Compound	System	Method	Remark	Result
α-cristobalite SiO2(101) with 4.9 single silanols per nm²	band of the O-H stretch of OH bonded to Si (one mode per cell) at the reacting site before the step O-SiMe3* + BCl3 → O-BCl2* + SiMe3Cl (earlier: SiMe3(NMe2) binds at O-H and loses NMe2 as HNMe2), 1.6 nm² cell	rev-vdW-DF2	-	average interatomic distance in the bonds that stretch 0.974 Å
silicon (111) surface terminated with one OH group per outermost atom	band of the O-H stretch of OH bonded to Si (8 modes per cell) at the reacting site before the step O-H* + HfCl4 → O-HfCl3* + HCl, 1.2 nm² per periodic cell	r2SCAN+rVV10	an idealized termination	average interatomic distance in the bonds that stretch 0.964 Å; Cartesian harmonic force constant k coupling the two atoms along their bond 48.8 eV/Å²